formula	functional	remark	adatom binding energy relative to the free atom (negative = bound) [eV]
tantalum adatom on iridium (100)	PBEsol	the same calculation in r2SCAN+rVV10 missed its lab check on metal adatoms	-9.914